antipolar Pbca HfO2:La (La on 6.25% of cation sites, compensating O vacancies on 1.56% of O sites), adjacent cation planes normal to b of the polar phase filled with dopant in turn, stress-free, Hf30La2O63 cell by HSE06 on r2SCAN+rVV10 geometries (remark: not checked against measurements) => calculated band gap (counting any defect levels) 5.7 eV